## Mg2 Nd3 Sb3 (space group P6₃/mcm)
r²SCAN+rVV10 results
remark: 4f moments left out
magnetic moment per atom: 0.00 Bohr magnetons per atom

## Fe1 La3 O6 (space group Cmc2₁)
r²SCANh results
remark: the magnetic order is undecided
maximum local magnetic moment: 3.72 Bohr magnetons
μ_0M_s: 0.37 T
energy change from FM to the most stable non-FM ordering: 1 meV per magnetic atom

## Cd1 Cu2 Ge1 S3 Se1 (space group Cm)
r²SCAN results
bulk modulus: 74 GPa

## Fe3Co4Ge (space group P4/mmm)
r²SCAN results
bulk modulus: 201 GPa

## Cu1 Ga1 Mg2 Se4 (space group I4̄2m)
r²SCAN results
cell volume per atom: 24.0 Å3/atom

## Zr4GeSi3 (space group P21/m)
r²SCAN results
shear modulus μ: 93 GPa
tensile modulus: 230 GPa

## Ba1 O12 Sr3 Zr4 (space group Pm)
r²SCAN results
shear modulus μ: 87 GPa
tensile modulus: 220 GPa

## Cu2 Ge1 S2 Se1 (space group Imm2)
HSE results
computed band-gap energy: 0.72 eV

## Hf2NiAl3 (space group R-3m)
a calculation of the electrons' pair interaction (RPA screening on LDA's bands) results
screened Coulomb parameter N(E_F)⟨W⟩_FS: 0.33

## ordered Ga₀.₅Al₀.₅Sb (space group P4̄m2)
G0W0 from r²SCAN, before the exciton results
computed G0W0 band gap without excitonic effects: 1.23 eV

## inverse spinel NiFe₂O₄ (space group Imma)
r²SCAN+U results
crystal density: 5.34 g/cc
signed distance to the hull of all other phases (positive above): -29 meV/atom
lab value: NiFe2O4 (spinel, Fd-3m): density = 5.37 g/cm³ (X-ray density)

## Bi2 La1 Mg2 (space group P3̄m1)
r²SCAN results
crystal density: 6.51 g/cc
signed distance to the hull of all other phases (positive above): 51 meV/atom
cohesive energy: 3.03 eV atom⁻¹
DOS at E_F: 0.52 per eV per atom

## BaPt3Si (space group P4mm)
r²SCAN results
bulk modulus: 127 GPa

## Mg2Ru3O8 (space group C2/m)
r²SCAN results
signed distance to the hull of all other phases (positive above): 103 meV/atom

## Ag1 Al1 Mg2 Te4 (space group I4̄2m), temperature: 300, carriers: holes, doping: 19
AMSET in r²SCAN with spin-orbit coupling results
hole mobility at 300 K (AMSET): 39 cm²/(V s)
S (AMSET, p = 10¹⁹ cm⁻³, T = 300 K): 298 μV/K
AMSET power factor S²σ at optimal hole doping at 300 K: 14.3 μW/(cm K²)

## Ti3SiC2 (space group P63/mmc)
r²SCAN results
clean-limit λ_L (r2SCAN, SOC-corrected where applicable): 54 nm
intrinsic coherence length ξ_0 (r²SCAN, SOC-corrected where applicable): 1969 nm
product λ⟨ω²⟩ of EPC constant and mean square phonon frequency in r2SCAN, with any SOC correction: 604 meV²
ω_log (r2SCAN, with any SOC correction): 29.8 meV